formula & system & method & remark & result \\
\hline
amorphous gallium zinc oxide with an atomic Ga:Zn ratio of 1:1 & Zn atom (with a share of the trapped electrons; neighbours O at 1.93, 2.00 and 2.12 Å; nearest metal Ga at 2.56 Å; 1.77 Å from the defect) at an O vacancy (charge 0; the missing O was bonded to 1 Ga and 2 Zn; nearest metals Ga at 1.5 Å, Zn at 1.8 Å, Zn at 2.1 Å, Ga at 2.8 Å and Ga at 3.3 Å) & r²SCAN & such values missed their lab check; a learned potential made the glass & ⁶⁷Zn quadrupole coupling C_Q (eQV_zz/h) 20.3 MHz; electric-field-gradient (EFG) asymmetry η 0.60 \\
amorphous gallium zinc oxide with an atomic Ga:Zn ratio of 1:2 & Zn atom (bonded to 4 O; 2.68 Å from the defect) at interstitial H (charge +1; as a hydroxyl; nearest metals Ga at 2.2 Å, Ga at 2.4 Å, Zn at 2.5 Å, Zn at 2.7 Å and Zn at 2.9 Å) & LAK on r2SCAN geometries & such values missed their lab check; a learned potential made the glass; the sign means little, as η is near 1 & ⁶⁷Zn quadrupole coupling C_Q (eQV_zz/h) -23.4 MHz \\
amorphous indium zinc oxide with an atomic In:Zn ratio of 2:1 & Zn atom (bonded to 4 O; to 5 O without the defect; 2.41 Å from the defect) at an O vacancy (charge +2; the missing O was bonded to 3 In and 1 Zn; nearest metals In at 2.0 Å, Zn at 2.4 Å, In at 2.5 Å, In at 2.6 Å and Zn at 3.2 Å) & HSE06 on r2SCAN geometries & such values missed their lab check; a learned potential made the glass & ⁶⁷Zn quadrupole coupling C_Q (eQV_zz/h) -22.2 MHz \\
amorphous gallium zinc oxide with an atomic Ga:Zn ratio of 2:1 & Zn atom (bonded to 4 O; 2.42 Å from the defect) at interstitial H (charge +1; as a hydroxyl; nearest metals Zn at 2.4 Å, Ga at 2.5 Å, Ga at 2.8 Å, Ga at 2.8 Å and Ga at 2.9 Å) & LAK on r2SCAN geometries & such values missed their lab check; a learned potential made the glass; includes a lasting rearrangement of the glass & ⁶⁷Zn quadrupole coupling C_Q (eQV_zz/h) -25.7 MHz \\
amorphous In-Zn oxide (In:Zn = 1:2) & Zn atom (bonded to 4 O; 3.28 Å from the defect) at an O vacancy with one H 3.9 Å away (charge -1; as H on metal; the missing O was bonded to 1 In and 3 Zn; the metals nearest to the vacant site are In at 1.7 Å, Zn at 1.8 Å, In at 2.4 Å, In at 2.5 Å and Zn at 3.2 Å) & LAK on r2SCAN geometries & such values missed their lab check; a learned potential made the glass; it may ionize in a larger cell; metals trap two of the electrons, and in HSE06 such forms are almost never as stable as charge +1; includes a lasting rearrangement of the glass & ⁶⁷Zn quadrupole coupling C_Q (eQV_zz/h) -27.7 MHz \\
amorphous indium zinc oxide with an atomic In:Zn ratio of 1:3 & Zn atom (bonded to 4 O; 3.97 Å from the defect) at interstitial H (charge -1; as H on metal; nearest metals Zn at 1.7 Å, In at 1.9 Å, Zn at 2.2 Å, In at 2.5 Å and Zn at 2.9 Å) & HSE06 on r2SCAN geometries & such values missed their lab check; a learned potential made the glass; usually not the lowest form at this charge & ⁶⁷Zn quadrupole coupling C_Q (eQV_zz/h) 26.2 MHz \\
amorphous In-Ga-Zn oxide (In:Ga:Zn = 5:1:6) & Zn atom (bonded to 5 O at 2.05 to 2.35 Å), defect-free, quenched sample 7 & LAK on r2SCAN geometries & such values missed their lab check; a learned potential made the glass & ⁶⁷Zn quadrupole coupling C_Q (eQV_zz/h) -7.0 MHz \\
amorphous InGaZnO_x (In/Ga/Zn molar ratio 3/2/1) & Zn atom (bonded to 4 O at 1.88 to 2.08 Å), defect-free quenched configuration #7 & r2SCAN with semicore states & such values missed their lab check; a learned potential made the glass & ⁶⁷Zn quadrupole coupling C_Q (eQV_zz/h) -24.3 MHz \\